Simulation summary

| Formula | Case | Functional | Remark | Change in oxygen K-edge X-ray absorption onset energy from that of the same atom without the defect [eV] | O K-edge XAS centroid shift vs. the same atom in the defect-free structure [eV] |
|---|---|---|---|---|---|
| a-InGaZnO4 | O atom (of a hydroxyl; neighbours In at 2.14 Å (which has 6 O), Zn at 2.21 Å (6 O); H at 0.981 Å; 0.98 Å from the defect) at interstitial H (charge +1; as a hydroxyl; nearest metals Zn at 2.5 Å, Zn at 2.5 Å, In at 2.6 Å, In at 2.8 Å and In at 3.1 Å) | r2SCAN with half a core hole | such values missed their lab check; a learned potential made the glass; includes a lasting rearrangement of the glass | 1.17 | 1.06 |